Task: estimate the ωB97X-D3(BJ) result for gaseous GeOBr2 (name: dibromooxogermanium).
Answer: Hirshfeld charge of the germanium atom 0.50 e, Hirshfeld charge of the oxygen atom -0.42 e and Hirshfeld atomic charge of each Br -0.04 e